Computed values

GGA-PBEsol gives Na2ThAs2 (P-3m1) an elastic constant C33 of 56.38 GPa, an elastic constant C44 of 27.20 GPa, a Poisson's ratio (Hill average) of 0.243, a longitudinal speed of sound in a polycrystal of 3.856 km/s, a transverse speed of sound in a polycrystal of 2.247 km/s and an elastic Debye temperature of 251.0 K.
GGA-PBEsol gives NaLiTe (Pnma) a formation energy of -0.99 eV/atom.
SevenNet-l3i5 (machine-learned potential) gives AlTiW (I4mm, no. 107) (remark: doubtful: it relaxed to a cell whose proportions differ from the given one's by over 8%) a shear modulus (Hill average) of 50.03 GPa, a Young's modulus (Hill average) of 134.7 GPa, an elastic constant C11 of 173.0 GPa, an elastic constant C12 of 127.0 GPa, an elastic constant C13 of 133.4 GPa and an elastic constant C33 of 187.3 GPa.
TM gives Rb2TlInO4 (P2/m) (-2% biaxial strain in the (010) plane) a computed band gap of 1.32 eV.
SOGGA gives CsNa2Bi (Fm-3m) a bulk modulus of 17 GPa.
MACE-MPA-0 (machine-learned potential) gives Al2As3Ga2Sb (Cmm2, no. 35) (ε_[010] = +3%, uniaxial) a volume of 25.3 Å³/atom.
r²SCAN predicts that AgBaBr6 (R-3m, no. 166) (remark: without LO-TO splitting) has a highest zone-center phonon frequency of 183 cm-1.
r²SCAN predicts that OSc3 (P6_3/mcm, no. 193) has a formation energy of -1.60 eV/atom.
PET-MAD-S 1.6 (machine-learned potential) gives K2CaZnF6 (Fm-3m) a bulk modulus of 66 GPa.
GGA-PBEsol predicts that Hf4RhZn (P4/mmm) (+3% biaxial strain in the (001) plane, other dimensions held) (remark: without LO-TO splitting) has a highest zone-center phonon frequency of 163 cm-1.
PET-MAD-S 1.6 (machine-learned potential) predicts that AgCu2In (Ama2, no. 40) has a lowest optical phonon at the zone centre (negative if imaginary) of 60.53 cm⁻¹.
PBEsol+DMFT predicts that Ni6FeSb (Cmmm) has a largest lasting moment of a d shell in the paramagnet of 2.586 μB and a largest instantaneous moment of a d shell of 2.788 μB.